Computed values

* Sr2GaO3Br (P4/nmm): hybrid DFT (HSE06) theoretical electronic band gap 4.1 eV
* CsRb2MoCl8 (P2/m, No. 10): hybrid DFT (HSE06) theoretical electronic band gap 0.0 eV